DFT results

Calculations on hexagonal Sc$_2$NbAlC$_2$ (space group P6$_3$/mmc) with revTPSS yield a mass per unit volume of 4.37 g/cm3 and a density of states at the Fermi energy of 0.42 per eV per atom.
With r2SCAN, we obtain for tetragonal CsThRu$_4$As$_4$ (space group P4/mmm) a mass per unit volume of 8.22 g/cm3, a signed distance to the hull of all other phases (positive above) of 50 meV per atom, an E$_{coh}$ per atom of 4.95 eV/atom and a density of states at the Fermi energy of 0.61 per eV per atom.
Calculations on rhombohedral Ba$_3$Nb$_2$O$_8$ (space group R$\bar{3}$) with r2SCAN yield a mass per unit volume of 5.31 g/cm3 and an E$_{coh}$ per atom of 6.37 eV/atom.
Calculations on IrSiP (space group Pmn21) with r2SCAN yield a mass per unit volume of 9.17 g/cm3, a signed distance to the hull of all other phases (positive above) of 81 meV per atom and an E$_{coh}$ per atom of 5.69 eV/atom.
Calculations on trigonal BaLaSc$_6$Au$_8$Ge$_8$ (space group P3) with r2SCAN yield a mass per unit volume of 9.15 g/cm3, a signed distance to the hull of all other phases (positive above) of 46 meV per atom, an E$_{coh}$ per atom of 4.45 eV/atom and a density of states at the Fermi energy of 0.12 per eV per atom.
Calculations on monoclinic W$_3$S$_{11}$ (space group P2$_1$/m) with r2SCAN+rVV10 yield a mass per unit volume of 4.40 g/cm3, a signed distance to the hull of all other phases (positive above) of 278 meV per atom and an E$_{coh}$ per atom of 4.53 eV/atom.
Calculations on hexagonal Zn$_2$W$_3$O$_8$ (space group P6$_3$mc) with r2SCAN yield a mass per unit volume of 9.32 g/cm3, a signed distance to the hull of all other phases (positive above) of -8 meV per atom and an E$_{coh}$ per atom of 5.78 eV/atom.
Calculations on tetragonal CsFe$_{14}$Co$_{12}$Ga$_4$ (space group P4/mmm) with r2SCAN yield a mass per unit volume of 7.33 g/cm3, a signed distance to the hull of all other phases (positive above) of 78 meV per atom, an E$_{coh}$ per atom of 4.46 eV/atom and a density of states at the Fermi energy of 0.56 per eV per atom.
With r2SCAN, we obtain for Li31Cu(CN2)16 (space group I-42m) a mass per unit volume of 1.64 g/cm3, a signed distance to the hull of all other phases (positive above) of 12 meV per atom and an E$_{coh}$ per atom of 4.83 eV/atom.
Calculations on triclinic Al$_7$Sb$_2$Te$_8$ (space group P1) with r2SCAN+rVV10 yield a mass per unit volume of 4.50 g/cm3, a signed distance to the hull of all other phases (positive above) of 22 meV per atom and an E$_{coh}$ per atom of 3.47 eV/atom.
Calculations on HfTa3Ge2C3 (space group P3m1) with r2SCAN+rVV10 yield a mass per unit volume of 12.42 g/cm3, a signed distance to the hull of all other phases (positive above) of 52 meV per atom, an E$_{coh}$ per atom of 7.60 eV/atom and a density of states at the Fermi energy of 0.22 per eV per atom.
With r2SCAN, we obtain for Si2AsPCl2 (space group P3) a mass per unit volume of 2.24 g/cm3, a signed distance to the hull of all other phases (positive above) of 43 meV per atom and an E$_{coh}$ per atom of 3.68 eV/atom.
With LDA, we obtain for hexagonal Ni$_{11}$AuSn$_4$Te$_8$ (space group P6$_3$/mmc) a mass per unit volume of 8.77 g/cm3, a signed distance to the hull of all other phases (positive above) of 45 meV per atom and a density of states at the Fermi energy of 0.53 per eV per atom.
With r2SCAN+U+rVV10, we obtain for MnH4P2O6 (space group C2/c) a mass per unit volume of 2.65 g/cm3 and a signed distance to the hull of all other phases (positive above) of 16 meV per atom.
Calculations on Zr4O6(OH)4·H2O (space group C2/c) with r2SCAN yield a mass per unit volume of 4.55 g/cm3, a signed distance to the hull of all other phases (positive above) of 44 meV per atom and an E$_{coh}$ per atom of 5.78 eV/atom.
When GeS (Pnma) is measured, the density is 4.24 g/cm³ (single crystal, 298 K). With optB86b-vdW, we obtain for orthorhombic GeS a mass per unit volume of 4.20 g/cm3 and a signed distance to the hull of all other phases (positive above) of -77 meV per atom.
Calculations on tetragonal Hf$_4$Ti$_2$Os$_4$Pd$_3$ (space group I4/mmm) with r2SCAN yield a mass per unit volume of 14.69 g/cm3, an E$_{coh}$ per atom of 6.84 eV/atom and a density of states at the Fermi energy of 0.429 per eV per atom.
Calculations on Al24Ge5TcO48 (space group P2/m) with r2SCAN yield a mass per unit volume of 4.01 g/cm3, a signed distance to the hull of all other phases (positive above) of 21 meV per atom and an E$_{coh}$ per atom of 6.13 eV/atom.
With r2SCAN, we obtain for hexagonal CoPt$_2$ (space group P6$_3$/mmc) a mass per unit volume of 17.50 g/cm3, an E$_{coh}$ per atom of 5.46 eV/atom and a density of states at the Fermi energy of 0.803 per eV per atom.
Calculations on orthorhombic TiNb$_2$C$_3$ (space group Immm) with r2SCAN yield a mass per unit volume of 6.85 g/cm3, a signed distance to the hull of all other phases (positive above) of -5 meV per atom, an E$_{coh}$ per atom of 7.50 eV/atom and a density of states at the Fermi energy of 0.32 per eV per atom.
With r2SCAN, we obtain for Sr2Ru3O12 (space group I41/a) a mass per unit volume of 4.17 g/cm3, a signed distance to the hull of all other phases (positive above) of 63 meV per atom, an E$_{coh}$ per atom of 4.79 eV/atom and a density of states at the Fermi energy of 0.37 per eV per atom.
With r2SCAN, we obtain for C15 LaPt$_2$ a mass per unit volume of 14.69 g/cm3, an E$_{coh}$ per atom of 6.25 eV/atom and a density of states at the Fermi energy of 0.302 per eV per atom.
Experimentally, YAl2 (Fd-3m) has a density of 3.933 g/cm³ (X-ray density). Calculations on C15 YAl$_2$ with PBEsol yield a mass per unit volume of 3.99 g/cm3, a signed distance to the hull of all other phases (positive above) of -82 meV per atom and a density of states at the Fermi energy of 0.70 per eV per atom.
Calculations on monoclinic NiTiF$_8$ (space group C2/m) with r2SCAN+rVV10 yield a mass per unit volume of 3.79 g/cm3, a signed distance to the hull of all other phases (positive above) of 71 meV per atom and an E$_{coh}$ per atom of 4.25 eV/atom.
With r2SCAN, we obtain for rhombohedral Hf$_2$In$_2$N (space group R$\bar{3}$m) a mass per unit volume of 10.71 g/cm3, a signed distance to the hull of all other phases (positive above) of 93 meV per atom, an E$_{coh}$ per atom of 5.30 eV/atom and a density of states at the Fermi energy of 0.54 per eV per atom.
Calculations on orthorhombic Cu$_7$Se$_4$ (space group Pnma) with r2SCANh yield a mass per unit volume of 6.64 g/cm3 and a signed distance to the hull of all other phases (positive above) of 10 meV per atom.
With r2SCAN+rVV10, we obtain for cubic Y$_2$Pd$_2$O$_7$ (space group Fd$\bar{3}$m) a mass per unit volume of 6.45 g/cm3, a signed distance to the hull of all other phases (positive above) of -116 meV per atom and an E$_{coh}$ per atom of 5.62 eV/atom.
With r2SCAN, we obtain for cubic Hf$_8$Os$_7$Au (space group Pm$\bar{3}$m) (spin polarization neglected) a mass per unit volume of 17.69 g/cm3, an E$_{coh}$ per atom of 7.64 eV/atom and a density of states at the Fermi energy of 0.323 per eV per atom.
With r2SCAN+rVV10, we obtain for tetragonal AgBiI$_4$ (space group P4$_1$22) a mass per unit volume of 6.02 g/cm3, a signed distance to the hull of all other phases (positive above) of 2 meV per atom and an E$_{coh}$ per atom of 2.35 eV/atom.
Measurements on NaSbS2 (β, NaCl type, high-temperature modification, Fm-3m) find a density of 3.6 g/cm³ (X-ray density). Calculations on triclinic NaSbS$_2$ (space group P1) with r2SCAN yield a mass per unit volume of 3.49 g/cm3, a signed distance to the hull of all other phases (positive above) of 21 meV per atom and an E$_{coh}$ per atom of 3.17 eV/atom.
Calculations on LiBa7Ca8(O2)16 (space group P1) with PBE0 yield a mass per unit volume of 4.20 g/cm3 and a signed distance to the hull of all other phases (positive above) of 65 meV per atom.
With r2SCAN, we obtain for Rb2Zn2ZrSeS4 (space group Cmcm) a mass per unit volume of 3.86 g/cm3, a signed distance to the hull of all other phases (positive above) of 28 meV per atom and an E$_{coh}$ per atom of 3.84 eV/atom.